Simulation summary

* Ti(N(CH3)2)2Cl2 adsorbed on Si/Ti-terminated C54-TiSi2(131) (axes a < b < c): rev-vdW-DF2 nearest surface Si distance from adsorbate Ti 2.63 angstrom, shortest bond from adsorbate Ti to surface Ti 2.99 angstrom, nearest surface Ti distance from adsorbate N 2.08 angstrom, nearest surface Ti distance from adsorbate C 2.58 angstrom, nearest surface Si distance from adsorbate N 1.91 angstrom, nearest surface Ti distance from adsorbate Cl 2.36 angstrom